sapphire (alumina), $\mathrm{N_{O}}$ defect, global-minimum configuration found for each charge state by r2SCAN (remark: the spin is unsure; not checked against measurements) → (+1/0) defect level above the top of the valence band 0.32 eV, pressure dependence of the (+1/0) level above E$_V$, d(E$_T$ − E$_V$)/dP -10 meV/GPa, pressure derivative of the (+1/0) level depth below the conduction-band minimum 59 meV/GPa
an adatom of Hf on free-standing monolayer 2H-MoS2 by r2SCAN+rVV10 + SOC (remark: the same atoms are lower as another defect; such values missed their lab check) → (0/-1) defect level above the top of the valence band 2.01 eV, (0/-1) defect level below the bottom of the conduction band -0.28 eV, ε(0/-1) vs. vacuum -4.11 eV
HfO2 in Pca21, Re on Hf's site by DD-RSH-CAM (remark: spin-orbit coupling matters here, and is left out; less sure for a partly filled d or f shell) → (+3/+2) defect level above the top of the valence band 1.98 eV, (+3/+2) defect level below the bottom of the conduction band 5.13 eV, (+2/+1) defect level above the top of the valence band 2.25 eV, (+2/+1) defect level below the bottom of the conduction band 4.85 eV, (+1/0) defect level above the top of the valence band 3.45 eV, (+1/0) defect level below the bottom of the conduction band 3.66 eV
4H-silicon carbide, $\mathrm{v_{C}}$–$\mathrm{As_{Si}}$ complex, hk configuration, Si(h) and C(k) sites, total magnetic moment 0 μ_B for q = +3 and 1 μ_B for q = +2 by HISS (remark: the pair isn't bound at some charges; this method missed its lab check) → (+3/+2) defect level above the top of the valence band 1.11 eV, (+3/+2) defect level below the bottom of the conduction band 2.57 eV
β-silicon nitride in P6$_3$/m, $\mathrm{H_{i}}$–$\mathrm{C_{Si}}$ complex, total spin moment of 1 μB in the 0 charge state and 0 μB in the -1 charge state, with a metastable structure in the 0 charge state by DD-r2SCAN (remark: it has rearranged away from the named sites; one charge is never the lowest (negative U)) → (0/-1) defect level above the top of the valence band 2.39 eV, (0/-1) defect level below the bottom of the conduction band 4.56 eV
HfZrO$_4$ (HZO) in P$\bar{1}$, $\mathrm{Mg_{Zr}}$ defect, alloy with an ordered atomic arrangement by HSE06 (remark: the host's gap may be too narrow) → (+1/0) defect level above the top of the valence band 0.93 eV, (+1/0) defect level below the bottom of the conduction band 4.52 eV, (0/-2) defect level above the top of the valence band 1.37 eV, (0/-2) defect level below the bottom of the conduction band 4.08 eV